DFT results

With hybrid DFT (HSE06), we obtain for Li₂YAlSe₂S₂ (C2) a calculated bandgap energy of 3.76 eV.
With DFT (r2SCAN), we obtain for Cd₂SnPbBi₄ (I4̄) a calculated bandgap energy of 0.00 eV.